Simulation summary

formula & case & functional & remark & result \\
\hline
amorphous Si₂N₂O (1.7 NH₂/nm², 3.4 OH/nm², 3.4 NH/nm²) & reaction N-H* + MoOCl4 → N-MoOCl3* + HCl, lateral cell area 1.18 nm², under 10 Pa of gas & transition-state theory on rev-vdW-DF2//r²SCAN+rVV10 & this method missed its lab check on sticking probabilities; a lower path may exist; its edge-sharing tetrahedra may be unusually reactive; its electronic state is in doubt; one patch of a glass that a learned potential made; other bonds change too; the slab has a lower form; with estimated vibrations & log10 of the net rate per site in s⁻¹ at 150 °C, ignoring competing reactions -0.6; log10 of the net rate per site in s⁻¹ at 250 °C, ignoring competing reactions -0.8; log10 of the net rate per site in s⁻¹ at 350 °C, ignoring competing reactions -0.9; log10 of the net rate per site in s⁻¹ at 450 °C, ignoring competing reactions -1.0 \\
the Σ3 (111)[1-10] symmetric tilt grain boundary in fcc Cu & pulled along its normal at 0 K with the lateral lattice held, 12-site bicrystal 2.5 Å across at its narrowest with boundaries 12 Å apart & r²SCAN & not checked against measurements; too small to tell from the scatter between runs & change in the ideal tensile strength from the perfect crystal's (that being pulled the same way in its smallest cell) -0.3 % \\